{"compound": "(001)-oriented Sc3InN4 surface", "space_group": "Pmmn", "system": "12.7-Å-thick slab", "method": "TASK", "ionization energy [eV]": 4.21}
{"compound": "SrMgPt2Zn", "space_group": "I-4m2", "system": "Y on the Sr site, 1-in-5 replacement", "method": "DFT-PBEsol", "density of states within about 0.4 eV of the Fermi level [states/eV per atom]": 0.380}
{"compound": "SrRu2GeP", "space_group": "I4mm", "method": "BEEF-vdW", "bulk modulus [GPa]": 76}
{"compound": "(100)-oriented Ga2AlNP2 surface", "space_group": "I-4m2", "system": "3.6-Å-thick slab", "method": "SOGGA", "ionization energy [eV]": 5.20}